Computed values

Formula; Symmetry; Method; Result
hexagonal GaRbTe2; P63/mmc; MACE-MPA-0 (machine-learned potential); lowest zone-center optical phonon frequency (negative if imaginary) 25.15 cm^-1
monoclinic Ga3YSc2N6; Cm; PBE; cell volume per atom 11.7 A^3/atom